Computed values

compound & symmetry & case & functional & result \\
\hline
tetragonal LaFe2In2B & #123 & - & r2SCAN & density of states within about 0.2 eV of the Fermi energy 0.591 states/eV per atom \\
TiVC & Pmn21 & - & BEEF-vdW & density of states within about 0.2 eV of the Fermi energy 0.567 states/eV per atom \\
orthorhombic HfZr2N2 & #71 & - & HISS+SOC & density of states within about 0.2 eV of the Fermi energy 0.305 states/eV per atom \\
TiNbWAg & Pmmm & - & rev-vdW-DF2 & density of states within about 0.2 eV of the Fermi energy 0.893 states/eV per atom; Fermi-surface average of vF 3.735 10⁵ m/s \\
tetragonal SrZn2 & #141 & - & MS1 & density of states within about 0.2 eV of the Fermi energy 0.704 states/eV per atom \\
tetragonal Pb2CaSbBr2Cl & #123 & - & LAK & density of states within about 0.2 eV of the Fermi energy 0.114 states/eV per atom \\
hexagonal Ni6InSn & #187 & - & GAM & density of states within about 0.2 eV of the Fermi energy 1.083 states/eV per atom \\
orthorhombic PtSi & #62 & +3% (100) biaxial strain & r2SCAN & density of states within about 0.2 eV of the Fermi energy 0.251 states/eV per atom; strain energy 26.09 meV/atom; ⟨σ∥⟩ (tension positive) 8.846 GPa \\
tetragonal CdZn2WAs4 & #121 & - & HSE06 & density of states within about 0.2 eV of the Fermi energy 0.066 states/eV per atom \\
monoclinic Ta2Se3 & #11 & -1.2% (100) biaxial strain & r2SCAN+SOC & density of states within about 0.2 eV of the Fermi energy 0.354 states/eV per atom \\
Ti4CN3 & I4/mmm & - & LDA & density of states within about 0.2 eV of the Fermi energy 0.337 states/eV per atom \\
rhombohedral Ca2ZnAl3 & #166 & - & r2SCAN & density of states within about 0.2 eV of the Fermi energy 0.499 states/eV per atom; free-carrier plasma energy averaged over all directions 6.029 eV; unscreened plasma energy in the basal plane 6.225 eV; ωp ∥ c 5.616 eV; product of resistivity and electron mean free path, averaged over directions 10.95 10⁻¹⁶ Ω m²; in-plane ρ0 × λ (⊥ c) 10.26 10⁻¹⁶ Ω m² \\
orthorhombic GaAlNAs & #31 & - & vdW-DF3-opt2 & density of states within about 0.2 eV of the Fermi energy 0.105 states/eV per atom \\
tetragonal Ca2CdAl7 & #99 & - & r2SCAN & density of states within about 0.2 eV of the Fermi energy 0.200 states/eV per atom \\
tetragonal Y2NBi & #129 & -2% (110) biaxial strain & PBEsol & density of states within about 0.2 eV of the Fermi energy 0.123 states/eV per atom; strain energy 11.32 meV/atom; ⟨σ∥⟩ (tension positive) -4.137 GPa \\
orthorhombic In2Te & #63 & -1% (100) biaxial strain & HISS+SOC & density of states within about 0.2 eV of the Fermi energy 0.281 states/eV per atom; strain energy 1.041 meV/atom; ⟨σ∥⟩ (tension positive) -0.540 GPa \\